According to MACE-MPA-0 (machine-learned potential), Zn substituting for Al in ScAl (R-3m) (under +4.5% of biaxial strain in the (111) plane, 1 in 16) has an energy of substitution of 0.11 eV.
According to MACE-MPA-0 (machine-learned potential), S_Se (site 1 of 3) in monoclinic PbPSe₃ (P2₁/c) (1/24 substitution) has an energy of substitution of -0.15 eV.
According to PBE+D3(BJ), Se_S in rhombohedral SnMgSTe (R3m) (1/13 substitution) (remark: doubtful: it includes the strain energy of another functional's geometry) has an energy of substitution of 0.27 eV.
At the DFT-PBEsol level, Ga substituting for Zn (next to 4 S) in CdZnSSe (R3m) (1 in 8) shows an energy of substitution of 1.00 eV.
At the rev-vdW-DF2 level, In_Mo (next to 6 Se) in trigonal MoNbSSe₃ (P3m1) (1/6 substitution) shows an energy of substitution of 3.76 eV.
At the MACE-MPA-0 (machine-learned potential) level, Ga substituting for Co in MoCoAl10 (R-3) (1 in 4) shows an energy of substitution of 1.41 eV.
At the DFT-PBEsol level, As substituting for Si (next to 4 Sn) in Sn2GeSi (P3m1) (1 in 8) shows an energy of substitution of 0.06 eV.
At the PET-MAD-S 1.6 (machine-learned potential) level, Ge_In in 2H-InAgO₂ (1/8 substitution) shows an energy of substitution of 0.56 eV.
At the DFT-r2SCAN level, Sn-site vanadium in rhombohedral SnCdTe₃ (R3m) (1/7 substitution) (remark: doubtful: it includes the strain energy of another functional's geometry) shows an energy of substitution of -0.73 eV.
According to PET-OMat-S (machine-learned potential), In substituting for Al in Mo6PtAl (Pm-3) (1 in 4) has an energy of substitution of 1.86 eV.
At the AM05 level, Pd substituting for Au (2-fold site) in Au2P3 (C2/m) (1 in 12) (remark: doubtful: it includes the strain energy of another functional's geometry) shows an energy of substitution of -0.27 eV.
According to DFT-PBEsol, In_Zn in CsCl-type ZnLa (Pm3̄m) (1/16 substitution) has an energy of substitution of -0.42 eV.
At the DFT-r2SCAN level, Ge_Ga in rhombohedral GaCuS₂ (R3̄m) (1/7 substitution) shows an energy of substitution of 0.76 eV.
At the DFT-PBEsol level, Mo-site vanadium in hexagonal MoP₂ (P6₃/mmc) (1/8 substitution) (remark: doubtful: it includes the strain energy of another functional's geometry) shows an energy of substitution of 0.05 eV.
According to PET-OMat-S (machine-learned potential), W_Mo in 2H-MoTe₂ (doped at 1 in 8, biaxially strained by +2% in the (0001) plane) (remark: doubtful: it includes the strain energy of another functional's geometry) has an energy of substitution of 0.58 eV.
At the DFT-PBE level, Si_Ag in fcc Ag (1/27 substitution) (remark: doubtful) shows an energy of substitution of 0.56 eV.